interstitial H in amorphous In2O3, Fermi level at the conduction band minimum, against ½H2 by HSE06 (relaxed in HSE06) (remark: a learned potential made the glass; not checked against measurements) -> standard deviation of the formation energy over sites, charge state +1 0.24 eV, formation energy standard deviation across sites (charge -1, -1 state restricted to the hydride) 0.29 eV
chlorine-on-oxygen substitutional defect in InGaZnO4 (amorphous, 270 K/ps cooling), at EF = E_CBM, against ½Cl2 and ½O2 by HISS (remark: a learned potential made the glass; not checked against measurements) -> standard deviation of the formation energy over sites, charge state +1 0.87 eV
N on O's site in amorphous In-Zn oxide (In:Zn = 1:3), Fermi level at the conduction band minimum, against ½N2 and ½O2 by HSE06 (relaxed in HSE06) (remark: a learned potential made the glass; not checked against measurements, and a related check on crystals missed) -> standard deviation of the formation energy over sites, charge state +1 0.53 eV, standard deviation of the formation energy over sites, charge state 0 0.17 eV, standard deviation of the formation energy over sites, charge state -1 0.24 eV
H_i in a-In-Zn-O (In:Zn = 1:1), EF at the CBM, referenced to ½H2 by r²SCAN (remark: a learned potential made the glass; not checked against measurements) -> standard deviation of the formation energy over sites, charge state +1 0.16 eV
F on O's site in amorphous In-Ga-Zn oxide (In:Ga:Zn = 2:3:1), Fermi level at the conduction band minimum, against ½F2 and ½O2 by DD-PBE0 (remark: a learned potential made the glass; not checked against measurements) -> standard deviation of the formation energy over sites, charge state +1 0.47 eV
an O vacancy in amorphous Ga-Zn oxide (Ga:Zn = 1:2), Fermi level at the conduction band minimum, against ½O2 by DD-PBE0 (remark: a learned potential made the glass; not checked against measurements) -> standard deviation of the formation energy over sites, charge state +2 0.55 eV, standard deviation of the formation energy over sites, charge state 0 0.33 eV
Cl on O's site in amorphous In-Ga-Zn oxide (In:Ga:Zn = 4:2:3), Fermi level at the conduction band minimum, against ½Cl2 and ½O2 by HSE06 (remark: a learned potential made the glass; not checked against measurements) -> standard deviation of the formation energy over sites, charge state +1 0.60 eV
interstitial O in a non-crystalline In-Ga-Zn mixed oxide (In:Ga:Zn = 1:3:2 by moles of metal), EF at the CBM, referenced to ½O2 by HISS (remark: a learned potential made the glass; not checked against measurements, and a related check on crystals missed) -> standard deviation of the formation energy over sites, charge state 0 0.23 eV, standard deviation of the formation energy over sites, charge state -2 0.37 eV